Simulation summary

1. AgBi$_2$GeTe$_4$ in P2/m: r2SCAN+rVV10 interband ε$_2$ at 0.5 eV 17, interband ε$_2$ at 0.75 eV 10, interband ε$_2$ at 1 eV 21, interband ε$_2$ at 1.25 eV 46, interband ε$_2$ at 1.5 eV 50, interband ε$_2$ at 2 eV 44
2. Mg$_5$Ga$_4$Ge in P4/mmm: r2SCAN meta-GGA Ga 4s projected DOS at the Fermi level (states/eV per Ga atom) 0.088, Ga 4p projected DOS at the Fermi level (states/eV per Ga atom) 0.39, Ge 4s projected DOS at the Fermi level (states/eV per Ge atom) 0.060, Ge 4p projected DOS at the Fermi level (states/eV per Ge atom) 0.45
3. zircon-type ScPO4 in I41/amd: r2SCAN meta-GGA energy above the ground-state hull 0.0 meV atom⁻¹, cohesive energy 6.29 eV per atom, mass density 3.69 g/cm³ [lab value: density = 3.7 g/cm³ (tetragonal)]
4. Cd(SO$_2$)$_2$(AsF$_6$)$_2$ in Fdd2: r2SCAN meta-GGA electron effective mass 7.70 m₀
5. Ca$_2$AgIn in Pmma: r2SCAN meta-GGA bare conduction-electron plasma energy E$_p$ 5.43 eV, lowest bare plasma energy over all polarisations 5.23 eV, energy of the lowest-lying plasmon 10.58 eV, Q$_{LSP}$ (−ε′/ε″) at 633 nm 0.86, solar absorptivity of the opaque material 32 %, VLT (10 nm film) 44 %
6. C20H15ClN2O in P-1: r2SCAN+rVV10 effective hole mass 10° away from the [10$\bar{1}$] direction 0.91 m₀, effective hole mass 6° away from the [101] direction 4.6 m₀, hole mass 5° off the (010) normal 17 m₀
7. TiCu$_2$Au$_3$ in P4/mmm: r2SCAN meta-GGA mean atomic volume 15.3 Å3/atom
8. K$_4$BaU$_3$O$_{12}$ in Im$\bar{3}$m: r2SCAN + SOC hole-band spin splitting 0.00 meV, linear-in-k valence-band spin-splitting parameter 0.00 eV Å, magnitude of the conduction-band spin splitting 0.00 meV, spin-splitting coefficient α$_{CB}$ 0.00 eV Å